Computed values

When the (100) Ag2SnTeS2 surface (#36) (top layer Ag, then S) is calculated with r²SCAN+rVV10, the mean of the two principal surface stresses (tension positive) is -0.4 N/m. We ran DFT-r2SCAN on the (100) surface of Sr3Al4O9 (P-1) (ending in O over Sr, from the bulk band edges) and found that its ionization energy is 5.45 eV. We ran DFT-r2SCAN on a (001)-oriented surface of PtB (platinum monoboride) (#139) (top layer B, then 2 Pt) and found that its mean of the two principal surface stresses (tension positive) is -1.0 N/m. We ran DFT-r2SCAN on the (110) VAl10 surface (#227) (top layer 2 Al, then 2 Al (out of 5 Al) and VAl5 and, on the other side, top layer 3 Al (out of 5 Al), then VAl) and found that its average surface energy is 1.27 J/m2 and its mean direction-averaged surface stress (tensile positive) is 2.0 N/m. When the (131) Cr2B3 surface (#63) (top layer B, then CrB2) is calculated with DFT-r2SCAN, the outward shift δz of outer B atoms with respect to mid-slab is -0.09 Å. When N on the Te site in CdZnTe2 (#115) is calculated with r²SCAN+rVV10 with HSE06 band edges, the trap level E_t − E_v (0/-1) is 0.06 eV and the trap depth E_c − E_t (0/-1) is 1.76 eV. We ran DFT-r2SCAN on a random alloy of VxMn1−xB (x = 0.733) (#63) and found that its volume is 8.8 Å3/atom. We ran DFT-HSE06 on the (10-10) 2H-silver aluminium oxide surface (top layer AgO2, then 2 Al, from the bulk band edges) and found that its ionization energy is 6.38 eV.